DFT results

With RPBE, we obtain for a-ZrO₂/a-Al₂O₃ interface with a nearby oxygen vacancy (5.4 Å into the amorphous ZrO2 from interface 1, total charge 0, reaction: the O vacancy + H2 → 2 H on its cations) (remark: one path at one site in one model; the H2 is bound to the site; not checked against measurements) a final-state energy relative to the isolated neutral site and gas-phase H₂ of -1.02 eV.